TiV2C2 (R-3m) by BEEF-vdW → calculated electronic band gap 0.00 eV